DFT results

Crystal & Symmetry & Theory & Remark & Enthalpy of mixing ΔH_mix from the Fdd2 end members Ta2Co3 and W2Co3 [meV/atom] \\
\hline
triclinic Co6 Ta3 W1 & No. 1 & HSE06 & doubtful: it includes the strain energy of another functional's geometry & -6.213 \\